Calculated properties

formula, space group, system, method, result
TlGaPAs, "Pmm2, No. 25", "Si substituting for Ga (Si(Ga)), 25% Si", WC, calculated ε(lowest unoccupied) − ε(highest occupied) 0.000 eV
Sn2GeSi5, "Cmm2, No. 35", "As substituting for Si (As(Si)) (site 3 of 3), 1 in 20", PBEsol, calculated ε(lowest unoccupied) − ε(highest occupied) 0.000 eV
YGa3N4, P3m1, "Ge substituting for N (site 1 of 4), 25% Ge", HSE06, calculated ε(lowest unoccupied) − ε(highest occupied) 0.000 eV
SrB6 (strontium hexaboride), "Pm-3m, No. 221", "Na substituting for Sr (Na(Sr)), 1 in 8", AM05, calculated ε(lowest unoccupied) − ε(highest occupied) 0.000 eV
In2GaPAs2, "P3m1, No. 156", "Pb substituting for In (Pb(In)) (next to 3 As and 1 P), 1 in 8", PBE+D3(BJ), calculated ε(lowest unoccupied) − ε(highest occupied) 0.000 eV
InBPSb, "R3m, No. 160", "neutral In vacancy (V(In)), 28-atom cell", rSCAN, calculated ε(lowest unoccupied) − ε(highest occupied) 0.000 eV
Hg3Te2Br2, I213, "S substituting for Te, 1 in 8", PBEsol, calculated ε(lowest unoccupied) − ε(highest occupied) 1.704 eV
Ga2NAs, P3m1, -, PBEsol, calculated ε(lowest unoccupied) − ε(highest occupied) 0.000 eV
SnSi3Ge4, "Pm, No. 6", "neutral Ge vacancy (V(Ge)) (next to 2 Ge and 2 Sn), 32-atom cell", AM05, calculated ε(lowest unoccupied) − ε(highest occupied) 0.000 eV
In2GaAl3N6, "P3m1, No. 156", "Se substituting for N (Se(N)) (site 6 of 6), 16.7% Se", PBEsol, calculated ε(lowest unoccupied) − ε(highest occupied) 0.000 eV
CaMgSi, Pnma, "neutral Mg-on-Si antisite, 24-atom cell", optB88-vdW, calculated ε(lowest unoccupied) − ε(highest occupied) 0.000 eV
Sn3Ge3N8, "Pm, No. 6", "neutral Ge vacancy (V(Ge)) (site 2 of 3), 28-atom cell", PBEsol, calculated ε(lowest unoccupied) − ε(highest occupied) 0.000 eV
Mo2SSe3, "P3m1, No. 156", "In substituting for Mo (In(Mo)) (next to 6 Se), under -0.75% of biaxial strain in the (0001) plane, 25% In", vdW-DF-C09, calculated ε(lowest unoccupied) − ε(highest occupied) 0.000 eV
Hg3Zn5Se8, Pm, "As substituting for Se (site 5 of 8), 12.5% As", PBE+D3(BJ), calculated ε(lowest unoccupied) − ε(highest occupied) 0.000 eV
MgZnO2, "P-4m2, No. 115", "N substituting for O (N(O)), 1 in 16", HSE06@PBE, calculated ε(lowest unoccupied) − ε(highest occupied) 1.905 eV; total magnetization of the cell 1 μ_B; maximum site-projected spin moment 0.250 μ_B
K4SnTe4, "P-43m, No. 215", "As substituting for Te (As(Te)), 25% As", r2SCAN0, calculated ε(lowest unoccupied) − ε(highest occupied) 0.000 eV; total magnetization of the cell 1 μ_B; maximum site-projected spin moment 0.401 μ_B
GaAl3PSbAs2, Amm2, "neutral Al vacancy (next to 2 As, 1 P and 1 Sb), 32-atom cell", PBEsol+D3, calculated ε(lowest unoccupied) − ε(highest occupied) 0.000 eV
Sn4SiGe3, "P3m1, No. 156", "Ag substituting for Sn (Ag(Sn)) (site 4 of 4), 1 in 16", r2SCAN, calculated ε(lowest unoccupied) − ε(highest occupied) 0.000 eV
In2Ga2PAs3, "R3m, No. 160", -, PBE+D3, calculated ε(lowest unoccupied) − ε(highest occupied) 0.000 eV
CdHgSSe, "P3m1, No. 156", "P substituting for Se (P(Se)), 1 in 9", LDA, calculated ε(lowest unoccupied) − ε(highest occupied) 0.000 eV
Li4NI, "R-3m, No. 166", "Ni substituting for Li (Ni(Li)) (4-fold site), 25% Ni", HSE06, calculated ε(lowest unoccupied) − ε(highest occupied) 0.000 eV; total magnetization of the cell 1 μ_B; maximum site-projected spin moment 0.856 μ_B
hexagonal diamond silicon, -, "neutral H interstitial defect (H(i)), 36-atom cell", LDA, calculated ε(lowest unoccupied) − ε(highest occupied) 0.000 eV
W4SSe7, "P3m1, No. 156", "neutral S-on-W antisite (S(W)) (site 2 of 4), 36-atom cell", PBE+D3(BJ), calculated ε(lowest unoccupied) − ε(highest occupied) 0.000 eV
CaCrF4, "I4/mcm, No. 140", "neutral Cr vacancy (V(Cr)), 24-atom cell", PBEsol, calculated ε(lowest unoccupied) − ε(highest occupied) 0.318 eV